First-principles data

Task: estimate the r²SCAN+rVV10 result for the reaction Zr* + 4 F* + 2 C2H6(g) → ZrF2(C2H5)2(g) + 2 HF(g) at the added Zr atom (originally bonded to 6 F) on β-ZrF4(100) with one added ZrF4 unit (1.54 nm² cell) (remark: this method missed its lab check on which materials etch).
Answer: total reaction energy per atom removed 7.01 eV

Q: What does harmonic transition-state theory on RPBE//rev-vdW-DF2 give for CH2NH2* dissociation to CHNH2* + H* on the CoSi2(110) surface exposing both Co and Si?
A: The log10(k1/s⁻¹), forward step, T = 200 °C is 1.5, the log10(k1/s⁻¹), forward step, T = 300 °C is 3.5, the log10(k1/s⁻¹), forward step, T = 400 °C is 4.9 and the log10 of the backward rate constant in site⁻¹ s⁻¹ at 300 °C and unit coverages is 5.7.

Task: estimate the PBEsol result for wurtzite-structure Al0.75Sc0.25N with 2.08% of its cation sites occupied by B (stress-free, one quasi-random Al35Sc12BN48 cell, single domain) (remark: the same calculation in r2SCAN+rVV10 missed its lab check).
Answer: piezoelectric charge constant d33 18.7 pm/V, piezoelectric charge constant d31 -6.9 pm/V, piezoelectric charge constant d15 -2.5 pm/V and film piezoelectric modulus d33,f under substrate clamping, along c 10.75 pm/V

Task: estimate the r2SCAN result for an O atom (bonded to 1 In and 3 Zn; 3.78 Å from the defect) at an O vacancy (charge 0; the missing O was bonded to 3 In and 1 Zn; nearest metals In at 2.0 Å, In at 2.0 Å, In at 2.7 Å, Zn at 2.7 Å and Zn at 2.9 Å) in amorphous ternary oxide containing indium and zinc in a mole ratio of 1 to 3 (remark: not checked against measurements; a learned potential made the glass; it may ionize in a larger cell; with the core hole its sign may differ).
Answer: initial-state oxygen 1s core-electron binding energy minus its mean value in the film without defects 0.11 eV and initial-state contribution to the O 1s binding energy shift, referenced to the same atom with no defect present -0.07 eV

Q: What does RPBE//rev-vdW-DF2 give for the reaction Ta((CH3)3CN)(N(CH3)2)3* → Ta((CH3)3CN)(CH3NCH2)(N(CH3)2)2* + H* on N-terminated ε-TaN(10-11) (remark: this method puts whole depositions too far uphill)?
A: The ΔE_rxn (species adsorbed separately) is -0.85 eV.

Task: estimate the r²SCAN-D4//ωB97X-D3(BJ) result for the initial complex of SiH2I2 with AlCl3 on the gas-phase ligand-exchange pathway to SiHClI2 + AlHCl2 (singlet) (remark: not checked against measurements).
Answer: H_rel (298 K, separated reactants as zero) -42.4 kJ mol⁻¹

Q: What does ωB97X-D3(BJ) give for gaseous AlCl2(NHtBu)⁻ (doublet, anion of: (tert-butylamido)dichloroaluminium)?
A: The vibrational zero-point energy is 3.831 eV.

Q: What does HSE06 on r²SCAN geometries give for a Zn atom (bonded to 4 O; 3.28 Å from the defect) at interstitial H (charge -1; as H on metal; nearest metals In at 1.8 Å, In at 2.0 Å, Ga at 2.8 Å, Zn at 3.3 Å and Zn at 3.4 Å) in amorphous oxide with a metal composition of In:Ga:Zn = 4:2:3 (remark: such values missed their lab check; a learned potential made the glass; usually not the lowest form at this charge; includes a lasting rearrangement of the glass)?
A: The C_Q(⁶⁷Zn) is 27.7 MHz.

Q: What does HSE06-D3(BJ)//r²SCAN+rVV10 give for the reaction Co(OCH3)* + Cl* + CH3OH(g) → Co(OCH3)2* + HCl(g) at a top Co atom (originally bonded to 5 Cl) on CoCl2(10-14) surface (1.49 nm² cell) (remark: not checked against measurements)?
A: The reaction energy of ligand uptake is 0.52 eV.

Q: What does HISS give for N_O in a-InGaZnO4 (cooling rate 270 K/ps) (at an O site originally bonded to Ga at 1.87 Å, Zn at 2.03 Å, Zn at 2.05 Å, In at 2.26 Å) (remark: a learned potential made the glass; not checked against measurements, and a related check on crystals missed; a single hole may be bound too weakly; one site in one model)?
A: The effective two-electron correlation energy (U_eff) is -0.83 eV.

Q: What does PBEsol ΔSCF on r²SCAN+rVV10 geometries give for a C atom (in C5H7O2; bonded to O and 2 C; one of 2 alike) of reacted acetylacetone (enol) (split into C5H7O2 (on Ga) and H (on O)) on bare (010) face of beta-Ga2O3 (coverage 0.73 per nm²) (remark: not checked against measurements; the surface is metastable, as it has a lower form; other products may be lower; less sure, as electrons probably drifted into a level that the hole pulls down)?
A: The C 1s core-level shift relative to C bonded to O and 2 C in gas-phase Hacac (heavy-atom neighbors at 1.31, 1.38 and 1.49 Å) is 0.32 eV.

Task: estimate the LAK ΔSCF on r²SCAN geometries result for an O atom (bonded to 1 W at 1.92 Å and 2 Zr at 2.09 Å; 1.7 Å into the orthorhombic Hf0.5Zr0.5O2 from the electrode's outer plane that the polarization points towards) in a stack of orthorhombic Hf0.5Zr0.5O2 between W(001) electrodes with 6.0 more O per nm² (remark: atoms' shifts narrowly missed their lab check; one small model of the interface; the stack has a lower, rebuilt form; the shift's zero is unsure by a few tenths of an eV).
Answer: O 1s photoelectron peak shift in binding energy, zeroed at the mean line 3 to 5.5 Å into the orthorhombic Hf0.5Zr0.5O2 from the metal -0.36 eV

Q: What does r²SCAN ΔSCF on r²SCAN+rVV10 geometries give for a surface Si atom (bonded to 2 O and C, and to C of the adsorbate; 2.2 Å below the adsorbate-free surface's top heavy atom) beside reacted AlEt3 (split into C4H10Al (on O) and C2H5 (on Si)) on amorphous SiO2 with 4.1 Si-CH3 per nm² (coverage 0.69 per nm²) (remark: its lab check passed, but had no case like this; one small patch, and a learned potential made the glass; other products may be lower)?
A: The Si 2p3/2 BE (vs. E_vac of the adsorbate-free surface, one-point calibration to experiment) is 106.53 eV, the ΔBE(Si 2p3/2) vs. the substrate peak is -1.55 eV, the initial-state contribution to the Si 2p3/2 core-level shift relative to the substrate peak is -1.23 eV and the final-state term of ΔEB(Si 2p3/2) relative to the substrate peak is -0.32 eV.

Q: What does ωB97M-V/C-PCM//B3LYP-D4 give for Si–O bond scission in aqueous SiF3-OSi(OH)3, a molecular model of SiO2, by H2O with the aid of HF (3 further explicit waters, etchant at 1 mol/L, associative path) (remark: this method missed its lab check; the change with temperature is unreliable)?
A: The log10 of the reaction rate per bond in 1/s from the Eyring equation at 80 °C with 1 M etchant is 2.9.

Q: What does transition-state theory on optB88-vdW//r²SCAN+rVV10 give for tetrakis(dimethylamido)titanium adsorbed on a full inhibitor layer of acetylacetone (enol) (bound by Hacac → C5H7O2* + ½ H2; 2.5 per nm²) on bare (0001) face of ruthenium (1.57 nm² cell) (remark: not checked against measurements; with estimated vibrations)?
A: The Arrhenius activation energy for molecular desorption (250 °C) is 1.00 eV, the log10 k_des (k_des in s⁻¹) for desorption of the intact molecule at 150 °C is 6.9, the log10 k_des (k_des in s⁻¹) for desorption of the intact molecule at 250 °C is 9.2 and the log10 k_des (k_des in s⁻¹) for desorption of the intact molecule at 350 °C is 10.7.

Task: estimate the HSE06 result for an extra O atom at an interstitial site in an m-HfO2(010) stack between TiN(001) electrodes that already holds 3.7 more O per nm² (10.4 Å from the electrode's outer plane at interface 1, in the monoclinic HfO2, 9.4×10¹³ per cm²) (remark: one site in one model; the defect moves or rebonds away from this site; a lone defect's would differ; only one void was searched; not checked against measurements).
Answer: defect formation energy for electrons exchanged with the electrode Fermi level, with respect to O2 molecules -0.70 eV

Task: estimate the PBEsol on HSE06 geometries result for a N–H defect pair (N_O–H_i) in rutile tin dioxide (space group #136) (charge +1, spin 1/2, about Cs symmetry, nucleus: O with 3 Sn at 2.07 to 2.09 Å and 1 H at 2.32 Å, 2.92 Å from the atom with the most spin, mean of 2 alike) (remark: a lower, rearranged state exists).
Answer: isotropic ¹⁷O HFCC -1.75 MHz, anisotropic part b of the ¹⁷O hyperfine interaction (A∥ = a_iso + 2b) -3.75 MHz, e²qQ/h for ¹⁷O 6.22 MHz and net spin within the atom's Voronoi cell 0.021 electrons

Task: estimate the PBE0-D3(BJ)//ωB97X-D3(BJ) result for the gas-phase ion-pair formation e⁻ + SiMe2(vinyl) → SiMe2⁺ + C2H3⁻ + e⁻ (remark: not checked against measurements).
Answer: reaction threshold energy from thermochemistry at 0 K 10.30 eV

Q: What does ωB97M-V//r²SCAN+rVV10 give for the reaction Cl* + H* → HCl(g) (recombinative desorption) at the two atoms of one dimer (Ge-Cl and Ge-H) on otherwise chlorine-covered silicon (001)-(2×1) surface (2.36 nm² cell) (remark: r2SCAN+rVV10 missed its lab check on barriers)?
A: The barrier height is 1.92 eV, the ΔE‡_rev (adsorbed products) is 0.27 eV and the overall reaction barrier, maximum energy rise from any state to a subsequent state, including product desorption is 2.17 eV.

Task: estimate the r²SCAN-D4//ωB97X-D3(BJ) result for e + CHF=CH → H + C2HF+ + 2e (dissociative ionization, gas phase) (parent molecule: 2-fluorovinyl radical) (remark: not checked against measurements).
Answer: reaction threshold energy from thermochemistry at 0 K 13.16 eV

Q: What does PBE0-D3(BJ)//ωB97X-D3(BJ) give for electron-impact ion-pair formation from gas-phase MoO2FCl giving MoOFCl⁺ and O⁻ (remark: not checked against measurements)?
A: The reaction threshold energy from thermochemistry at 0 K is 14.00 eV.

Task: estimate the r²SCAN+rVV10 result for polar orthorhombic (Pca21) HfO2 with Ba on 3.12% of the cation sites and compensating vacancies on 1.56% of the O sites ((111) film at -1% biaxial strain, one quasi-random Hf31BaO63 cell).
Answer: ρ 10.502 g/cm3 and effective polar optical phonon frequency 312 cm-1

Task: estimate the RPBE result for V_Sc at the Al/Sc-terminated L1_2 Al3Sc(100) surface (ideal cut, lowest-energy termination) (remark: not checked against measurements).
Answer: effective formation energy at 300 °C relative to the stoichiometric bulk crystal 0.48 eV

Task: estimate the CCSD(T)//ωB97X-D3(BJ) result for gas-phase negative ion formation via e⁻ + CF3CH2CH3 → CH3CH2CF2 + F⁻ (parent molecule: 1,1,1-trifluoropropane) (remark: not checked against measurements).
Answer: reaction threshold energy from thermochemistry at 0 K 2.12 eV